Computed values

Calculations on interstitial O near the interface of SiO2 on the polar faces of GaN (6.2 Å into the amorphous SiO2 from interface 1, the Ga face, (0001), of GaN against SiO2, bonded to 1 O + 1 Si at charge +1, bonded to 1 Ga + 1 Si at charge -2) with HSE06 hybrid DFT (remark: one site in one model; its depth differs with its charge; this method missed its lab check) yield a transition level above valence band of GaN (+1/0) of 0.01 eV, a transition level below conduction band of GaN (+1/0) of 3.20 eV, a transition level above valence band of amorphous SiO2 (+1/0) of 1.08 eV, a transition level below conduction band of amorphous SiO2 (+1/0) of 6.39 eV, a transition level above valence band of GaN (0/-1) of 1.28 eV and a transition level below conduction band of GaN (0/-1) of 1.93 eV.
Calculations on an N dangling bond back-bonded to two Si with F added, near the interface of Si3N4 with the polar faces of GaN (interface 2, GaN (000-1) (N face)/amorphous Si3N4, d = 1.8 Å into the Si3N4) with HSE06 hybrid DFT (remark: one site in one model; a metastable level; the glass itself may hold the carrier; a lower structure may be missing; the passivant doesn't stay bonded at the defect; the defect moves or rebonds away from this site; the carrier is trapped on other atoms nearby; this method missed its lab check) yield a transition level above valence band of GaN (+1/-1) of 0.74 eV.